Calculated properties

Na₄SrBr₆ (sodium strontium bromide) (space group Cmcm, #63) by r2SCAN+rVV10 -> volume 27 Å³ per atom
MnCoSi2 (space group P4/mmm) by DFT-r2SCAN -> E_f -0.3 eV atom⁻¹